PBE gives LiBeF3 in Ibam an E_form of -3.15 eV atom⁻¹. Experimentally, LiBeF3 (phase not stated) has a formation enthalpy of -394.5 kcal/mol, or -3.421 eV/atom (298 K).